ωB97M-V//ωB97X-D3(BJ) run on gaseous CoCp(CO)(SMe2), name: carbonyl(cyclopentadienyl)(dimethyl sulfide)cobalt (remark: not checked against measurements; spin-contaminated) finished: vertical detachment energy (VDE) of the anion as a loosely bound fragment complex = 1.51 eV
PBE0-D3(BJ)//ωB97X-D3(BJ) run on gaseous Co2(CO)8, name: dicobalt octacarbonyl (remark: not checked against measurements) finished: vertical photodetachment energy of the anion = 2.81 eV
B2GP-PLYP-D3(BJ)//ωB97X-D3(BJ) run on gaseous MnCp(CO)2(NCMe), name: (acetonitrile)dicarbonyl(cyclopentadienyl)manganese (remark: not checked against measurements; spin-contaminated) finished: vertical detachment energy (VDE) of the anion as a loosely bound fragment complex = 1.75 eV
ωB97M-V//ωB97X-D3(BJ) run on gaseous Ni(CO)2(NCMe), name: (acetonitrile)dicarbonylnickel (remark: not checked against measurements) finished: vertical photodetachment energy of the anion = 0.57 eV
r2SCAN-D4//ωB97X-D3(BJ) run on gaseous Fe(CO)3(PF3), name: tricarbonyl(trifluorophosphine)iron (remark: not checked against measurements) finished: vertical photodetachment energy of the anion = 3.37 eV
ωB97M-V//ωB97X-D3(BJ) run on gaseous GaMe3(thf), name: trimethyl(tetrahydrofuran)gallium (remark: not checked against measurements; the ion is at best metastable) finished: vertical detachment energy (VDE) of the anion as a loosely bound fragment complex = 0.81 eV
PBE0-D3(BJ)//ωB97X-D3(BJ) run on gaseous PdCp2, name: bis(cyclopentadienyl)palladium (remark: not checked against measurements; lacks the spin-orbit correction) finished: E(neutral) − E(anion) at the rearranged anion geometry = 2.01 eV
PBE0-D3(BJ)//ωB97X-D3(BJ) run on gaseous Cr(C6H6)(CO)3, name: (benzene)tricarbonylchromium (remark: not checked against measurements; the double hybrid and the other functionals disagree; the ion is at best metastable) finished: vertical photodetachment energy of the anion = 1.07 eV
PBE0-D3(BJ)//ωB97X-D3(BJ) run on gaseous CoCp(PMe3), name: (cyclopentadienyl)(trimethylphosphine)cobalt (remark: not checked against measurements; more diffuse functions might bind the anion more; the ion is at best metastable) finished: vertical photodetachment energy of the anion = 0.09 eV
r2SCAN-D4//ωB97X-D3(BJ) run on gaseous CoCp(thf), name: (cyclopentadienyl)(tetrahydrofuran)cobalt (remark: not checked against measurements; the ion is at best metastable) finished: vertical detachment energy (VDE) of the anion as a loosely bound fragment complex = 1.50 eV